Computed values

| crystal | system | method | remark | result | observed |
|---|---|---|---|---|---|
| crystalline W3TiN4 on amorphous Al2O3 with 7 O/nm² between them | - | r2SCAN | a learned potential made the glass | work function of the parted electrode 6.060 eV | - |
| body-centered tetragonal In(101) on a tetragonal CdGeAs2(101) substrate | - | r2SCAN+rVV10 | - | shortest distance across 2.69 Å; interface dipole -0.53 eV | - |
| BaZrO3/Sr0.5Pb0.5ZrO3 on BaZr0.25Hf0.75O3(001) | - | a dielectric-dependent hybrid + spin-orbit coupling | this method failed a lab check: barrier for electrons | electron barrier from the first layer into the second 0.241 eV | - |
| In0.1875Ga0.8125As0.5P0.5/Al0.8125Ga0.1875As0.5625P0.4375 interface, coherently strained to (110)-oriented GaAs | - | HSE06 + spin-orbit coupling | - | electron barrier from the first layer into the second 0.019 eV; hole barrier from the first layer into the second 0.388 eV; calculated first layer's gap 1.572 eV; calculated second layer's gap 1.979 eV | - |
| tetragonal Ba2HfS4(110)/rhombohedral YOF(01-12) | - | r2SCAN+rVV10 with HSE06 band edges | - | valence offset (film less substrate) 2.73 eV; conduction offset (film less substrate) -2.30 eV | - |
| Mg in place of Ge or Si at the interface of Ge on Si(001) | 1.69×10¹⁴ per cm² | r2SCAN | - | energy relative to the main interface site (in place of Si, in the interior of Si) 0.97 eV; energy relative to the main interface site (in place of Si, in the sixth atomic layer of Si) 0.96 eV; energy relative to the main interface site (in place of Si, in the third atomic layer of Si) 0.89 eV; energy relative to the main interface site (in place of Si, in the second atomic layer of Si) 0.88 eV; energy relative to the main interface site (in place of Si, in the first atomic layer of Si) 0.49 eV; energy relative to the main interface site (in place of Ge, in the first atomic layer of Ge) 0.42 eV | - |
| cubic LaS(100) on an orthorhombic GeSe(100) substrate | - | r2SCAN+rVV10 | - | shortest distance across 3.01 Å; interface dipole -1.64 eV | - |
| chalcopyrite ZnSnSb2(100)/tetragonal InGaSb2(001) [zincblende (100)], coincidence cell 3 | - | HSE06 | not checked against measurements | valence offset (film less substrate) 0.01 eV; conduction offset (film less substrate) 0.26 eV | - |
| kagome CoSn(0001) on top of chalcopyrite-type CuPN2(100) | - | r2SCAN+rVV10 with HSE06 band edges | this method failed a lab check: a barrier's change between two metals on one substrate | electron barrier 2.18 eV; hole barrier 1.10 eV | - |
| tetragonal InGaAs2(100) [zincblende (110)] on a cubic GeTe(110) substrate | - | r2SCAN+rVV10 | - | work of separation 0.82 J/m²; shortest distance across 2.67 Å; interface dipole 0.00 eV | - |
| CsCl-type PrCd(110) on a trigonal Sb2Te(0001) substrate | - | r2SCAN+rVV10 | - | work of separation 1.49 J/m²; shortest distance across 2.73 Å; contact potential -1.00 eV | - |
| 4H-SiC channel with an amorphous Si0.8Zr0.2O1.45N0.36 dielectric | - | r2SCAN | a learned potential made the glass | insulator density 2.902 g/cm³; insulator's optical permittivity 2.856 | - |
| Fm-3m Au(100) on F-43m BP(100) | - | r2SCAN+rVV10 with HSE06 band edges | this method failed a lab check: a barrier's change between two metals on one substrate | electron barrier 1.16 eV; hole barrier 0.79 eV | Au on BP: Schottky barrier for holes = 0.87 eV (300 K, p-type, atomically clean surface, photoresponse) |
| LuSi–SiGe(110) interface | - | r2SCAN with HSE06 band edges | - | electron barrier 0.69 eV; hole barrier 0.34 eV | - |
| tetragonal AgGaS2(101)/tetragonal LaOF(001) | - | r2SCAN+rVV10 with HSE06 band edges | - | valence offset (film less substrate) 1.29 eV; conduction offset (film less substrate) -2.83 eV | - |
| C2/c ZnSiO3(100) on R-3 ZnTiO3(0001) | - | r2SCAN+rVV10 with HSE06 band edges | - | valence offset (film less substrate) -0.31 eV; conduction offset (film less substrate) 0.48 eV | - |